DFT results

rev-vdW-DF2 gives the bond-breaking step MoO₂Cl₂* → MoO₂Cl* + Cl* on chlorine-precovered molybdenum (110), 8.0 Cl nm⁻² (surface cell area 1.12 nm²) (remark: the layer rearranges into a higher form than its reference, and a lower one may exist) a dTS(Mo-Cl), breaking bond of 3.08 Å, a magnitude of the TS imaginary frequency with the slab atoms held fixed of 68 cm⁻¹, a net Bader charge of the adsorbate at the transition state of -2.08 e and a zero-point energy correction to the forward activation energy of -0.02 eV.